Computed values

Formula & Space group & Case & Functional & Remark & Result & experiment \\
\hline
SnGeSe2 & R-3m & - & PBE & - & volume per atom 25.2 Å^3/atom & - \\
ordered Hf₀.₅Zr₀.₂₅Ti₀.₂₅O₂ & P4̄2m & -1.5% biaxial strain in the (001) plane & HSE06 & - & computed lowest direct band-gap energy E_dir 5.217 eV & - \\
cubic PbTiO3 & Pm-3m & - & r²SCAN & - & computed lowest direct band-gap energy E_dir 1.943 eV & - \\
AgAuSn6Bi2 & C2 & - & AM05 & doubtful: it includes the strain energy of another functional's geometry & formation energy -0.03 eV per atom & - \\
ordered MgS₀.₂₅Se₀.₂₅Te₀.₅ & Amm2 & - & LDA & - & electron effective mass m* 0.19 m_e & - \\
Mg₄Ag₃Au & Im3̄m & -2.25% biaxial strain in the (001) plane, other dimensions held & r²SCAN & doubtful: the k-mesh, or the interpolation on it, may be too coarse & strain energy Es 10.54 meV/atom & - \\
AlB₃N₂P₂ & Pmm2 & - & rev-vdW-DF2 & - & directionally averaged hole effective mass (harmonic mean) 0.374 m_e & - \\
tetragonal zirconium(IV) oxide & - & -2.4% biaxial strain in the (001) plane & HSE06 & - & computed VBM–CBM gap 5.95 eV & unstrained ZrO2 (tetragonal, P42/nmc): band gap = 5.8 eV \\
ordered K₀.₅Li₀.₅TaO₃ & R3 & - & PBEsol & - & electron effective mass m* 0.91 m_e & - \\
Ta₃Co₈Al & C2/m & at 1.5 GPa & PBEsol & - & N(E) within ~0.4 eV of EF 0.628 states/eV per atom & - \\
Ag₂NiSn & F4̄3m & - & PBE & - & volume per atom 17.1 Å^3/atom & - \\
BiPb₂NbO₆ & Amm2 & - & MACE-MPA-0 (machine-learned potential) & without LO-TO splitting & maximum zone-center phonon frequency (no LO-TO splitting) 755 cm^-1 & - \\